DFT results

ZrSi2N4 in Cc | HSE06@PBE | calculated band gap Eg 3.1 eV